Rb4CuAgP2 (rubidium copper silver phosphide) in Amm2, m/n superlattice, m = 2, n = 2 by r2SCAN → average volume per atom 30.3 Å³/atom
Ti-Co-Cu-Rh compound Ti2Co4CuRh in P4/mmm, m/n superlattice, m = 1, n = 1 by MACE-MPA-0 (machine-learned potential) → compression modulus 209 GPa
Ir-Pb compound Ir2Pb3 in P-3m1 by LAK (remark: doubtful: it includes the strain energy of another functional's geometry) → formation energy from the elements 0.37 eV atom⁻¹
B8 AlP by LDA → average volume per atom 15.7 Å³/atom
Sb2S2Te, atomically thin sheet, bilayer, parallel stacking, S over Te by TASK → calculated band gap 1.50 eV
InN (indium nitride) in P42/mnm by LDA → calculated band gap 0.00 eV; vs experimental value: InN (phase not stated): band gap = 0.7 eV (approximate, revised value)
Ta-V-Fe-Ru compound Ta4V2FeRu in P4/mmm, m/n superlattice, m = 2, n = 2 by PBEsol+DMFT → long-time d-shell moment in the paramagnet (maximum over sites) 0.331 Bohr magnetons, max. instantaneous d moment 1.833 Bohr magnetons, mass enhancement m*/m 1.286
T-YTaO4 by mBEEF → energy at which optical absorption first reaches 10 per micrometre 5.235 eV, reflectance R at λ = 589 nm 13.22 %, refractive index n (λ = 589 nm) 2.142, extinction coefficient k at 589 nm 0.000, refractive index n (λ = 193 nm) 2.252, extinction coefficient k at 193 nm 0.813
inverse Heusler Fe2CoSi in F-43m by PET-OMat-S (machine-learned potential) → formation energy from the elements -0.37 eV atom⁻¹
Sn3Ge3S2Se2Te2 in Pmm2, m/n superlattice, m = 1, n = 1 by PBEsol → calculated band gap 0.00 eV
La2S3 (lanthanum sulfide) in P21/m by HLE17 → energy at which optical absorption first reaches 10 per micrometre 1.772 eV, reflectance R at λ = 589 nm 29.32 %, refractive index n (λ = 589 nm) 3.074, extinction coefficient k at 589 nm 0.895, refractive index n (λ = 193 nm) 2.500, extinction coefficient k at 193 nm 1.638; vs experimental value: La2S3 (phase not stated): refractive index = 2.85 (at 589 nm)
Ag2AlGaO4 (silver aluminum gallium oxide) in R-3m, m/n superlattice, m = 2, n = 2 by r²SCAN+D3(BJ) → average volume per atom 11.4 Å³/atom
RhAl2Cu2 in P4/n, 2 + 2 superlattice by MS2 (remark: doubtful: it includes the strain energy of another functional's geometry) → formation energy from the elements -0.41 eV atom⁻¹
Zr-In-Ga compound Zr2InGa in Cmmm by r2SCAN → theoretical density 7.471 g cm⁻³, mean nearest-neighbour (NN) spacing 3.053 Å, length of lattice vector a 6.162 Å, length of lattice vector b 8.520 Å, lattice parameter c 3.107 Å, mean nearest-neighbour (NN) distance of gallium for a coordination number of 12 3.067 Å
Mn2Fe4SnSi (manganese iron tin silicide) in P4/mmm, m/n superlattice, m = 1, n = 1 by LDA → calculated band gap 0.00 eV
Sr-Ca-Mg-Pb compound Sr2CaMgPb2 in Pmc21, m/n superlattice, m = 1, n = 1 by r2SCAN (remark: doubtful: the gap is so narrow that the bands may be inverted) → electron band mass 0.50 m_e
Nb2Co2SiGe in P21/m, m/n superlattice, m = 2, n = 2 by r2SCAN → DOS within ~0.4 eV of EF 0.505 states/eV per atom
Ti-In compound Ti4In in Immm by r2SCAN → formation energy from the elements -0.11 eV atom⁻¹
Cr-Co compound Cr3Co in Pm-3n by r2SCAN → calculated band gap 0.00 eV
NiPtO4 (nickel platinum oxide) in P-3m1, m/n superlattice, m = 3, n = 3 by HSE06 → calculated band gap 1.25 eV
CaNiSnGe2 (calcium nickel tin germanide) in I4mm by WC (remark: doubtful: it includes the strain energy of another functional's geometry) → formation energy from the elements -0.44 eV atom⁻¹
W-V-Re-Al compound WV2Re2Al in Pm, m/n superlattice, m = 2, n = 2 by HSE06 → DOS within ~0.4 eV of EF 0.395 states/eV per atom
NaAgCu2Zr2S6 in C2/m, m/n superlattice, m = 2, n = 2 by r2SCAN → formation energy from the elements -1.20 eV atom⁻¹
Pb2CdSnSe2S2 in Pm, m/n superlattice, m = 1, n = 1 by MACE-MPA-0 (machine-learned potential) → average volume per atom 26.4 Å³/atom